DFT results

Crystal  Space group  Theory  Result
Sr3MnSi2O8  P-3m1  r2SCAN+U  mean atoms-in-molecules (AIM) charge on Sr 1.64 e; mean atoms-in-molecules (AIM) charge on Mn 1.57 e; mean atoms-in-molecules (AIM) charge on Si 3.30 e; mean atoms-in-molecules (AIM) charge on O -1.64 e
Ca3Ag2Al4  C2/m  r2SCAN  mean atoms-in-molecules (AIM) charge on Ca 1.35 e; mean atoms-in-molecules (AIM) charge on Ag -1.40 e; mean atoms-in-molecules (AIM) charge on Al -0.31 e